An ordered monolayer of the alkyne C6H10 (R-C≡CH → RCC* + ½ H2, R = butyl) on clean Au(111) (areal density 4.58 nm⁻², 1-molecule supercell) was studied in optB88-vdW on rev-vdW-DF2 geometries (remark: this kind of calculation missed its lab check; such changes were mostly too negative; noisy by about 0.05 eV; without the herringbone reconstruction), where its overlayer-induced change in work function ΔW equals -2.13 eV. interstitial H near the interface of SiO2 on the polar faces of 4H-SiC (model 3) (3.1 Å into the amorphous SiO2 from interface 1, the Si face, (0001), of 4H-SiC against SiO2, bonded to 1 O at charge +1, bonded to 1 Si at charge -1) was studied in HISS (remark: one site in one model; its depth differs with its charge; the same calculation in HSE06 missed its lab check), where its E_t − E_v (+1/-1), 4H-SiC equals 2.37 eV.